r²SCAN+rVV10 run on otherwise H-covered Si(110), loss peak (mostly the Si-H stretch of SiH bonded to three Si) in the infrared difference spectrum (after less before, reacting groups only, field normal to the surface, 20 cm-1 line width) of the step SnH4(g) → SnH3* + H* (at two bonded surface atoms (bare Si and bare Si)), 1.3 nm² cell (remark: the product may have lower forms) finished: harmonic wavenumber = 2136 cm-1
harmonic transition-state theory on RPBE//rev-vdW-DF2 run on decomposition of surface-bound CH3CH2OH to surface-bound CH3CH2O and H on Rh(111) with 3.0 coadsorbed PF3 per nm², slab area 1.01 × 10⁻¹⁴ cm² per cell (remark: any barrier to entering the layer is left out) finished: log10(s_r) at 300 °C, with s_r the reactive sticking coefficient without blocking by the layer = -11.8
r2SCAN run on Ti5Si3 [P63/mcm], Mn5Si3-type phase, under pure shear stress on (01-10) along [0001] finished: energy increase ΔE relative to the unsheared crystal at 1.4% shear strain = 1.0 meV per atom, energy increase ΔE relative to the unsheared crystal at 3.5% shear strain = 6.0 meV per atom, energy increase ΔE relative to the unsheared crystal at 7% shear strain = 23.6 meV per atom, energy increase ΔE relative to the unsheared crystal at 10.5% shear strain = 52.4 meV per atom, energy increase ΔE relative to the unsheared crystal at 14% shear strain = 91.3 meV per atom, energy increase ΔE relative to the unsheared crystal at 17.5% shear strain = 139.5 meV per atom
r²SCAN+rVV10//rev-vdW-DF2 run on reaction AlH3(N(CH3)3)* → AlH2(N(CH3)3)* + H* on Al/Ni-terminated NiAl(110) precovered with 2.1 PF3 per nm², slab area 0.94 × 10⁻¹⁴ cm² per cell (remark: the same calculation in rev-vdW-DF2 missed its lab check on clean surfaces' barriers) finished: activation energy from the adsorbed reactant = 0.01 eV, TS energy vs. gas-phase reactant = -2.48 eV, transition-state energy relative to that on the clean surface, both referenced to the gas phase = -0.22 eV
r2SCAN run on amorphous In-Ga-O with In:Ga = 1:5, Ga atom (bonded to 4 O; 3.52 Å from the defect) at interstitial H (charge +1; as a hydroxyl; nearest metals Ga at 2.3 Å, Ga at 2.5 Å, In at 2.8 Å, Ga at 2.8 Å and In at 3.3 Å) (remark: not checked against measurements; a learned potential made the glass; includes a lasting rearrangement of the glass; without the cell's charged background, about 0.2 eV higher per unit of positive charge; with the core hole its sign may differ) finished: initial-state contribution to the Ga 1s binding energy shift from the average over Ga atoms in the defect-free film = 0.05 eV, change in the atom's initial-state Ga 1s binding energy on introducing the defect = -0.04 eV
transition-state theory on r²SCAN+rVV10 run on one Pt adatom at the A step of Ag(111), the step with a square microfacet (remark: this method missed its lab check on barriers; the adatom is metastable, as it's lower once it enters or rearranges the surface) finished: rate constant k(25 °C) per path for descent of the step by hopping = 9.2e-06 s⁻¹, rate constant k(100 °C) per path for descent of the step by hopping = 0.027 s⁻¹, rate constant k(250 °C) per path for descent of the step by hopping = 240 s⁻¹, rate constant k(400 °C) per path for descent of the step by hopping = 36000 s⁻¹
HSE06 run on cubic Dy2O3, chromium replacing dysprosium, Wyckoff 8a site with 6 O neighbours, mean distance 2.28 Å, chemical potentials set to the elemental phases (remark: a hybrid suits this metal reservoir poorly; the guest's 4f shell is frozen; not checked against measurements) finished: E_form (E_F at midgap) = 3.88 eV, energetically most favorable charge state, Fermi level halfway between VBM and CBM = 0.00 e, formation energy at the VBM for charge state +2 = 1.95 eV, formation energy at the VBM for charge state +1 = 2.44 eV, formation energy at the VBM for charge state 0 = 3.88 eV, formation energy at the VBM for charge state -1 = 8.30 eV
r2SCAN run on amorphous Ga-Zn oxide (Ga:Zn = 1:1), O atom (bonded to 2 Ga and 2 Zn at 1.91 to 2.13 Å), defect-free, quenched sample 8 (remark: such values missed their lab check; a learned potential made the glass) finished: C_Q(¹⁷O) = -3.45 MHz, quadrupolar asymmetry = 0.62
HSE06 (partly with r²SCAN force constants) + T-matrix and Boltzmann transport run on 3C-SiC [F-43m], lithium replacing carbon, charge state +1, 2 unpaired electrons, off-site Li resembling a vacancy-interstitial pair, free-carrier scattering neglected, defect concentration 1 × 10²⁰ cm⁻³ (remark: the same calculation in r2SCAN missed its lab check on dopants that give free carriers; the defect's scattering is probably a little low; leaves out scattering by the defect's spin or reorientation; from a small supercell, whose images affect the defect strongly; rough, as a distortion around the defect is nearly unstable) finished: avg. phonon-defect scattering rate (ΔIFC only, f = 2 THz) = 1100 ns⁻¹, avg. phonon-defect scattering rate (ΔIFC only, f = 3 THz) = 71 ns⁻¹, avg. phonon-defect scattering rate (ΔIFC only, f = 4 THz) = 230 ns⁻¹, avg. phonon-defect scattering rate (ΔIFC only, f = 6 THz) = 190 ns⁻¹, avg. phonon-defect scattering rate (ΔIFC only, f = 8 THz) = 160 ns⁻¹, avg. phonon-defect scattering rate (ΔIFC only, f = 12 THz) = 150 ns⁻¹
DD-PBE0 on HSE06 geometries run on rutile (TiO2), ruthenium replacing titanium, charge -1, spin 1/2, about D2h symmetry, nucleus: Ru with 6 O at 2.00 to 2.05 Å, part of the defect and with the most spin (remark: not checked against measurements) finished: ¹⁰¹Ru NQCC (eQV_zz/h) = -132 MHz
HSE06-D3(BJ)//r²SCAN+rVV10 run on bulk solid InF3 [R-3c], etch reaction InF3(s) + 2 NMe3(g) → InF3(NMe3)2(g) (remark: only r2SCAN+rVV10 has a lab check's verdict) finished: overall reaction energy, normalised to the number of atoms removed = 0.41 eV
HSE06 on r²SCAN geometries run on Ga2O3 (amorphous), O atom (bonded to 3 Ga; 2.87 Å from the defect) at an O vacancy with one H 3.0 Å away (charge -1; as H on metal; the missing O was bonded to 3 Ga; the metals nearest to the vacant site are Ga at 1.5 Å, Ga at 1.8 Å, Ga at 2.3 Å, Ga at 3.2 Å and Ga at 3.5 Å) (remark: such values missed their lab check; a learned potential made the glass; metals trap two of the electrons) finished: C_Q(¹⁷O) = 4.37 MHz
PBEsol on HSE06 geometries run on amorphous HfO2 on amorphous InGa3Zn2O8, Ti on Ga's site with added H (charge +2; 2.7 Å into the amorphous InGa3Zn2O8 from the interface; nearest its centre are O at 1.1 Å, H at 1.4 Å and Ti at 1.4 Å) in a stack (remark: atoms' shifts narrowly missed their lab check; one small model of the interface; includes a wider rearrangement of the stack) finished: change in initial-state O 1s binding energy caused by the defect at one atom 3.4 Å from its centre = 0.33 eV, change in initial-state In 3d binding energy caused by the defect at one atom 3.4 Å from its centre = 0.12 eV, change in initial-state O 1s binding energy caused by the defect at one atom 3.5 Å from its centre = -0.01 eV, change in initial-state Ga 2p binding energy caused by the defect at one atom 3.7 Å from its centre = 0.12 eV, change in initial-state Zn 2p binding energy caused by the defect at one atom 4.6 Å from its centre = -0.03 eV
HSE06 run on HfZrO4 [Pc], La on Zr's site next to a vacancy of O, on the O site with 1 Hf + 2 Zr neighbours at a mean 2.11 Å, net spin 1 μB at charge +2 and 0 μB at charge +1 (remark: from an extrapolated curve; such values missed their lab check) finished: relaxation energy in charge state +2, from the equilibrium geometry of charge state +1 = 1.05 eV, Huang–Rhys S of the final charge state +2 after a vertical transition at the geometry of charge state +1 = 30
HISS run on N on O's site near the interface of SiO2 on Si(001), 0.3 Å into the Si from interface 2, at a site bonded to 2 Si, Fermi level at the VBM of Si, against N2 molecules and O2 molecules (remark: one site in one model; includes a wider rearrangement of the stack; its depth differs with its charge; not checked against measurements) finished: defect formation energy in charge state +1 = 4.21 eV
ωB97X-D3(BJ) run on the gas-phase protolysis SiCl3OCH3 + CH3OH → SiCl2(OCH3)2 + HCl finished: Δ_rS(298 K, 1 bar) = -25.7 J/(mol K), change in zero-point energy on reaction = -8.6 kJ/mol
optB86b-vdW on r²SCAN geometries run on IrO2 [P42/mnm], platinum at an interstitial site (remark: not checked against measurements) finished: Pt defect formation energy (reference: elemental bulk Pt) = 6.18 eV
optB86b-vdW on r²SCAN geometries run on NbN [P-6m2], Ag migration by the interstitial mechanism (remark: not checked against measurements; a lower, disordered structure isn't counted) finished: E_m in the (001) plane = 1.45 eV, E_m (3D) = 2.12 eV, formation energy of the highest transition state for Ag migration, referenced to bulk Ag = 14.69 eV
HISS run on zinc-blende ZnSe, germanium replacing zinc, total magnetic moment 1 μB for q = +1 and 0 μB for q = 0 (remark: such values missed their lab check) finished: relaxation energy in charge state +1, from the equilibrium geometry of charge state 0 = 0.46 eV, Huang–Rhys S of the final charge state +1 after a vertical transition at the geometry of charge state 0 = 22, ħΩ (charge +1, +1/0 configuration coordinate) = 20 meV, relaxation energy in charge state 0, from the equilibrium geometry of charge state +1 = 0.51 eV, Huang–Rhys S of the final charge state 0 after a vertical transition at the geometry of charge state +1 = 25, ħΩ (charge 0, +1/0 configuration coordinate) = 20 meV
RPBE ΔSCF on r²SCAN+rVV10 geometries run on (2×2)-O_hcp/Ru(0001) at θ_O = 0.25, N atom (in C4H11NSi; bonded to 2 C and Si, and to Ru of the surface) of reacted SiH3(NEt2) (split into C4H11NSi (on O and Ru) and 2 × H (on Ru)), adsorbate coverage of 0.99 per nm² (remark: not checked against measurements; other products may be lower) finished: core-level N 1s binding-energy shift (relative to N bonded to 2 C and Si in gaseous SiH3(NEt2), after adding the adsorbate-free surface's work function) = -0.31 eV
r2SCAN run on zircon-type ZrSiO4, defect pair of a vacant zirconium site and hydrogen at an interstitial site, in the q = -1 charge state (remark: such values missed their lab check) finished: ΔE_B(O 1s) w.r.t. perfect bulk (initial-state approx., 1 atom, 1.5 Å from defect center) = 0.63 eV, O 1s binding energy shift from the defect-free crystal in the initial-state approximation, for one atom 2.1 Å from the defect centre (lower value of 2 site types at this distance) = -1.50 eV, O 1s BE shift vs. defect-free bulk in the initial-state approximation (single atom 2.1 Å from the defect centre, higher-valued of 2 environments at this distance) = -1.22 eV, O 1s binding energy shift from the defect-free crystal in the initial-state approximation, for one atom 2.4 Å from the defect centre (lower value of 2 site types at this distance) = -0.93 eV, O 1s BE shift vs. defect-free bulk in the initial-state approximation (single atom 2.4 Å from the defect centre, higher-valued of 2 environments at this distance) = 1.88 eV, ΔE_B(O 1s) w.r.t. perfect bulk (initial-state approx., 1 atom, 2.6 Å from defect center) = -1.00 eV
HSE06 run on monoclinic ZrO2, defect pair of chlorine replacing oxygen and niobium replacing zirconium, charge 0, spin 1, on the O site with 3 Zr at a mean 2.09 Å, about C1 symmetry, nucleus: Zr with 6 O at 2.04 to 2.26 Å and 1 Cl at 2.62 Å, 3.6 Å from the atom with the most spin finished: Voronoi atomic spin population ρ = 0.006 electrons, local s-channel spin population (PAW-sphere projection) = 0.002 electrons, N_d↑ − N_d↓ in the atom's PAW sphere = 0.003 electrons
r2SCAN run on amorphous In-Ga oxide (In:Ga = 2:1), In atom (bonded to 6 O; to 5 O without the defect; 3.18 Å from the defect) at an O vacancy (charge +2; the missing O was bonded to 4 In; nearest metals In at 2.1 Å, In at 2.2 Å, In at 2.4 Å, In at 2.7 Å and In at 3.2 Å) (remark: such values missed their lab check, which had only other elements; a learned potential made the glass) finished: ¹¹⁵In NQCC (C_Q) = -169 MHz, quadrupolar asymmetry = 0.62
RPBE run on 4-atom Bi cluster on the bare RuAl(110) surface, lowest-energy isomer identified, without surface reaction (remark: the same calculation in r2SCAN+rVV10 missed its lab check) finished: E_b/n relative to isolated adatoms (positive = attractive) = 0.06 eV, ΔE for detaching one adatom to infinite separation on the surface = 0.17 eV, cohesive energy per atom of the adsorbed cluster, including its bonding to the surface, vs. free atoms (positive = bound) = 3.29 eV, fragmentation energy, N → 2 + 2 atoms, both fragments adsorbed = 0.16 eV